{"compound": "orthorhombic Ge3 Pb3 Sn2", "space_group": "Fmm2", "method": "LAK", "remark": "doubtful: it includes the strain energy of another functional's geometry", "formation energy per atom [eV per atom]": 0.18}